Computed values

Within HSE06+D3, orthorhombic GaAlSe3 (#36) is found to have a volume of 23.0 Å³/atom.
The (11-20) surface of RbGaPH (P3m1) (7.9 Å film) was studied in r²SCAN, where its electron affinity equals 1.85 eV.
Within HISS, a (100) slab of orthorhombic InGa4P4Sb (#44) (film thickness 6.0 Å) is found to have an ionization energy of 5.85 eV.
La2YPt4Ga3 (C222) was studied in HLE17 (remark: doubtful: the average over energy may be far from the value at the Fermi level itself, and can even change the other way), where its density of states within about 0.4 eV of the Fermi level equals 1.205 states/eV per atom.
Within HSE, a (010) slab of orthorhombic PdIn2 (#70) (film thickness 4.9 Å) is found to have a density of states within about 0.2 eV of the Fermi level of 0.467 states/eV per atom.
Neutral Fe_Pt in cubic MoFe4Pt (#216) (24 atoms per supercell) was studied in optB86b-vdW (remark: doubtful), where its density of states within about 0.4 eV of the Fermi level equals 0.931 states/eV per atom, its spin polarisation near the Fermi level equals -16.00 %, its net spin moment of the cell equals 27.89 μB and its largest spin moment on one atom equals 2.658 μB.
Within r²SCAN+rVV10, a two-dimensional crystal of monoclinic NiS2 (#14) (layer count 4) is found to have an electron affinity of 4.68 eV.
Within r²SCAN, a (11-20) slab of hexagonal TiVInC (#186) (film thickness 4.6 Å) is found to have a surface energy of 2.15 J/m2.